{"compound": "wurtzite AlN", "space_group": "P63mc", "system": "Ge on Al's site next to Si on Al's site, charge 0, Cs symmetry", "method": "PBEsol at r2SCAN's lattice", "average distance between the defect Si atom and 2 neighboring N atoms [Å]": 1.742}